Simulation summary

- neptunium hydride NpH2 in Fm-3m: r²SCAN imaginary part of the interband dielectric function at 0.5 eV 6.0, imaginary part of the interband dielectric function at 0.75 eV 21, imaginary part of the interband dielectric function at 1 eV 16, imaginary part of the interband dielectric function at 1.25 eV 12, imaginary part of the interband dielectric function at 1.5 eV 9.0, imaginary part of the interband dielectric function at 2 eV 12
- K2HfI6O18 in R-3: r²SCAN electron occupation of the 2p subshell per oxygen atom 4.9, band center ε_2p − E_VBM of occupied O states -2.22 eV
- Rh2Se3O9 in P63/m: r²SCAN energy separation ΔE to the next valence band 0.00 eV
- manganese tin chloride MnSnCl4 in Pmn21: HSE06 computed smallest valence-to-conduction band separation at the same k-point 4.26 eV, computed energy gap including spin-orbit interaction 4.08 eV